Simulation summary

Tl₂U₂SnSe₆ (C2/m) by r2SCAN+rVV10 → states at the Fermi level per eV per atom of its element (Tl 6s) 0.002, states at the Fermi level per eV per atom of its element (Tl 6p) 0.009, states at the Fermi level per eV per atom of its element (U 6d) 0.058, states at the Fermi level per eV per atom of its element (U 5f) 0.91, states at the Fermi level per eV per atom of its element (Sn 5s) 0.006, states at the Fermi level per eV per atom of its element (Sn 5p) 0.003
BaIn2Al2 (P4/nmm) by DFT-r2SCAN → states at the Fermi level per eV per atom of its element (Ba 5d) 0.18, states at the Fermi level per eV per atom of its element (In 5s) 0.036, states at the Fermi level per eV per atom of its element (In 5p) 0.18, states at the Fermi level per eV per atom of its element (Al 3p) 0.17
Hf₃Zr₂Sn (Cmmm) by DFT-r2SCAN → states at the Fermi level per eV per atom of its element (Hf 5d) 0.67, states at the Fermi level per eV per atom of its element (Zr 4d) 0.64, states at the Fermi level per eV per atom of its element (Sn 5s) 0.012, states at the Fermi level per eV per atom of its element (Sn 5p) 0.21
ScMg₅In₆ (Immm) by DFT-r2SCAN → states at the Fermi level per eV per atom of its element (Sc 3d) 1.05, states at the Fermi level per eV per atom of its element (In 5s) 0.081, states at the Fermi level per eV per atom of its element (In 5p) 0.39
HoRh₂Ge₂ (I4/mmm) by DFT-r2SCAN → states at the Fermi level per eV per atom of its element (Ho 5d) 0.69, states at the Fermi level per eV per atom of its element (Rh 4d) 0.49, states at the Fermi level per eV per atom of its element (Ge 4s) 0.024, states at the Fermi level per eV per atom of its element (Ge 4p) 0.25
SrRhSi3 (I4mm) by DFT-r2SCAN → states at the Fermi level per eV per atom of its element (Sr 4d) 0.24, states at the Fermi level per eV per atom of its element (Rh 4d) 0.35, states at the Fermi level per eV per atom of its element (Si 3p) 0.27
Y2Cu7Ga3 (P2/m) by DFT-r2SCAN → states at the Fermi level per eV per atom of its element (Y 4d) 0.74, states at the Fermi level per eV per atom of its element (Cu 3d) 0.11, states at the Fermi level per eV per atom of its element (Ga 4s) 0.038, states at the Fermi level per eV per atom of its element (Ga 4p) 0.41
Sc₃ZnAl₃ (Imm2) by DFT-r2SCAN → states at the Fermi level per eV per atom of its element (Sc 3d) 1.01, states at the Fermi level per eV per atom of its element (Zn 3d) 0.017, states at the Fermi level per eV per atom of its element (Al 3p) 0.24